First-principles data

(101) face of α-cristobalite (SiO<sub>2</sub>) bearing 4.9 silicon–hydrogen bonds per square nanometer, reaction Si-H* + RuO4 → Si-(RuO4·H)*, 1.63 nm² cell by r2SCAN+rVV10 → Bader atomic charge of the Si atom taking part in the reaction, at the transition state 3.18 e, Bader atomic charge of the H atom taking part in the reaction, at the transition state -0.40 e
amorphous HfO2 with 6.7 OH per nm², diethylzinc adsorbed on a full inhibitor layer of (dimethylamino)trimethylsilane (bound by SiMe3(NMe2) + H* → SiC3H9* + C2H7N; 2.5 per nm²), less one molecule per cell,, 1.19 nm² cell by transition-state theory on ωB97M-V//r2SCAN+rVV10 (remark: not checked against measurements; one patch of a glass that a learned potential made; with estimated vibrations) → Arrhenius activation energy E<sub>a</sub>,des for desorption of the intact molecule, T = 250 °C 1.04 eV, log10 of the rate constant for non-dissociative desorption in s⁻¹ at 150 °C 5.7, log10 of the rate constant for non-dissociative desorption in s⁻¹ at 250 °C 8.1, log10 of the rate constant for non-dissociative desorption in s⁻¹ at 350 °C 9.6
bare Ru(0001) surface, reaction HfCl4 → HfCl3* + Cl* at a full inhibitor layer of butyltrihydroxysilane (bound by Si(nBu)(OH)3 → SiC4H11O3* + ½ H2; 5.1 per nm²), 1.57 nm² cell, gas at 10 Pa by transition-state theory on r2SCAN+rVV10 (remark: not checked against measurements; from a constrained structure, not a true saddle; the inhibitors move aside, over an unknown barrier; the product can fall back, so it assumes a further step that takes 1 s; the top may be a constrained point on the way into the layer; the top of the way in, as none of the reaction's own was located; with estimated vibrations) → log10 of the net rate per site in s⁻¹ at 150 °C, ignoring competing reactions -5.3, log10 of the net rate per site in s⁻¹ at 250 °C, ignoring competing reactions -6.8, log10 of the net rate per site in s⁻¹ at 350 °C, ignoring competing reactions -7.8
amorphous Ta2O5 with 4.7 OH per nm², reaction MoCl5 → MoCl4* + Cl* at a full inhibitor layer of butanethiol (bound by BuSH + OH* → C4H9S* + H2O; 3.1 per nm²), less one molecule per cell,, 1.27 nm² cell, gas at 10 Pa by transition-state theory on optB88-vdW//r2SCAN+rVV10 (remark: not checked against measurements; from a constrained structure, not a true saddle; in the adsorbed product the ligand only bridges to the surface; no saddle was found; one patch of a glass that a learned potential made; other bonds change too; the inhibitors move aside, over an unknown barrier; the product can fall back, so it assumes a further step that takes 1 s; the slab has a lower form; with estimated vibrations) → log10 of the net rate per site in s⁻¹ at 250 °C, ignoring competing reactions -1.9, log10 of the net rate per site in s⁻¹ at 400 °C, ignoring competing reactions -3.7, log10 of the net rate per site in s⁻¹ at 550 °C, ignoring competing reactions -5.5
bare W(110), reaction [C6H5O3P]H* + MoCl5 → [C6H5O3P]MoCl4* + HCl at a full inhibitor layer of phenylphosphonic acid (bound by PhPO3H2 → PC6H6O3* + ½ H2; 2.0 per nm²), 1.48 nm² cell by r2SCAN+rVV10 (remark: not checked against measurements) → energy of the transition state with respect to the separated reactants -2.10 eV, E(adsorbed products) − E(separated reactants) -2.23 eV, ΔE<sub>r</sub> for non-interacting reactants going to non-interacting products -1.80 eV
a-Si<sub>3</sub>N<sub>4</sub> with 4.3 NH<sub>2</sub>/nm² and 4.3 NH/nm², reaction N-H* + Hf(NMe2)4 → N-Hf(NMe2)3* + HNMe2 (Hf(NMe2)4 = tetrakis(dimethylamido)hafnium) at a full inhibitor layer of benzoic acid (bound by PhCOOH + NH2* → C7H5O2* + NH3; 4.3 per nm²), 1.16 nm² cell, gas at 10 Pa by transition-state theory on HSE06-D3(BJ)//r2SCAN+rVV10 (remark: not checked against measurements; from a constrained structure, not a true saddle; its edge-sharing tetrahedra may be unusually reactive; one patch of a glass that a learned potential made; the final products' energy is unknown; the slab has a lower form; with estimated vibrations) → log10 of the net rate per site in s⁻¹ at 150 °C, ignoring competing reactions -99.3, log10 of the net rate per site in s⁻¹ at 250 °C, ignoring competing reactions -81.6, log10 of the net rate per site in s⁻¹ at 350 °C, ignoring competing reactions -69.6
bare Pt(111) surface, reaction C5H4N* + H2 → pyridine + H* at a full inhibitor layer of pyridine (bound by pyridine → C5H4N* + ½ H2; 4.2 per nm²), 1.67 nm² cell, gas at 10 Pa by transition-state theory on optB88-vdW//r2SCAN+rVV10 (remark: r2SCAN+rVV10 missed its lab check on layers' densities and losses) → E<sub>a</sub>(from adsorbed state, 250 °C) in the Arrhenius rate law 0.54 eV, log10 k<sub>fwd</sub> (k<sub>fwd</sub> in s⁻¹, adsorbed reactant) at 250 °C 5.7, log k<sub>b</sub> (base 10, backward reaction, s⁻¹) at 250 °C 6.1, −k<sub>B</sub> d ln k<sub>des</sub>/d(1/T) of the gaseous product at 250 °C 0.93 eV, lg(k<sub>des</sub>/s⁻¹) for gaseous product desorption, T = 250 °C 8.2, log10 of the reactive sticking coefficient at 250 °C -7.2
native cobalt oxide, modelled as wurtzite CoO(0001) with 5.7 bridging OH/nm², reaction C6H11O* + H2 → C6H12O + H* at a full inhibitor layer of 3-hexyne (bound by hexyne + H* → C6H11*; 2.8 per nm²), 1.40 nm² cell by r2SCAN+rVV10 → Bader atomic charge of the O atom taking part in the reaction, at the transition state -1.21 e, Bader atomic charge of the C atom taking part in the reaction, at the transition state -0.18 e